First-principles data

When Nb<sub>7</sub>W in Im-3m is calculated with DFT (PBEsol), the calculated band gap E<sub>g</sub> is 0.00 eV.
We ran DFT (LDA) on a gamma-TiCu(001) slab (film thickness 11.8 Å) and found that its calculated band gap E<sub>g</sub> is 0.00 eV.